{"compound": "orthorhombic Ca₄In₃Ge", "space_group": "Pmm2", "method": "DFT-r2SCAN", "⟨q_Bader⟩(Ca) [e]": 1.36, "⟨q_Bader⟩(In) [e]": -1.26, "⟨q_Bader⟩(Ge) [e]": -1.65}
{"compound": "Tb3Ni6Al2", "space_group": "Im-3m", "method": "DFT-r2SCAN", "remark": "metallic, and in good metals electrons carry most of the heat", "B/G": 2.00, "longitudinal speed of sound [km/s]": 4.63, "shear sound velocity [km/s]": 2.54, "average speed of sound [km/s]": 2.83, "T_Debye [K]": 335, "minimum lattice thermal conductivity [W/(m·K)]": 0.85}